As2 Ge2 Te5 in #164, neutral Te vacancy defect (next to 3 As), 36-atom cell, from the pure elements / LDA (remark: doubtful: it includes the strain energy of another functional's geometry) / defect formation energy 1.90 eV
ordered CdAs0.5P1.5 in #5, neutral Cd vacancy defect, 24-atom cell, from the pure elements / PBEsol / defect formation energy 2.40 eV
As1 In6 Sb5 in #115, neutral In vacancy defect (site 1 of 3), 24-atom cell, from the pure elements / PBE / defect formation energy 2.74 eV
Nb1 P1 in #187, neutral P self-interstitial, 36-atom cell, Nb-rich / MACE-MPA-0 (machine-learned potential) / defect formation energy 4.33 eV
ordered Cd0.5Mg0.25Zn0.25S0.75Te0.25 in #6, neutral S self-interstitial, 32-atom cell, from the pure elements / r²SCAN+SOC (remark: doubtful: it includes the strain energy of another functional's geometry) / defect formation energy 1.29 eV
Li4 Pb1 Rh2 Zn1 in #160, neutral Zn-on-Li antisite (site 4 of 4), 32-atom cell, from the pure elements / PBEsol / defect formation energy -0.20 eV
TiTaW in Imma, neutral W-on-Ta antisite, 36-atom cell, from the pure elements / r²SCAN (remark: doubtful: it includes the strain energy of another functional's geometry) / defect formation energy 0.39 eV
Al2 Cu1 Mg1 in #63, neutral Al self-interstitial, 32-atom cell, from the pure elements / PBEsol / defect formation energy 2.00 eV
Bi3 Sb1 Te6, neutral Te vacancy defect (site 1 of 6) in a sheet, 20-atom cell, from the pure elements / rSCAN (remark: doubtful: it includes the strain energy of another functional's geometry) / defect formation energy 1.55 eV
Al4 C5 Hf2 in #166, neutral interstitial O, 33-atom cell, from the pure elements / PBE / defect formation energy -0.75 eV
Bi1 Pd2 Sb1 in #187, neutral Sb self-interstitial, 32-atom cell, from the pure elements / PBE / defect formation energy 1.62 eV
Ge5C in I-4m2, neutral H interstitial, 30-atom cell, Ge-rich / PBE (remark: doubtful: it includes the strain energy of another functional's geometry) / defect formation energy -0.25 eV
ordered Sn0.125Ge0.625Si0.25 in #160, neutral Ge vacancy defect (site 4 of 5), 32-atom cell, from the pure elements / LDA (remark: doubtful: it includes the strain energy of another functional's geometry) / defect formation energy 3.18 eV
Ni4SiGe3 in Pm, neutral Ni vacancy (site 4 of 4), 32-atom cell, from the pure elements / PBEsol / defect formation energy 1.35 eV
Mo1 S1 Se3 Ta1 in #156, neutral Se-on-S antisite, 24-atom cell, from the pure elements / PBE+D3(BJ) / defect formation energy 0.38 eV
rock-salt KF, neutral F vacancy defect, 32-atom cell, F-rich / SevenNet-0 (machine-learned potential) / defect formation energy 3.79 eV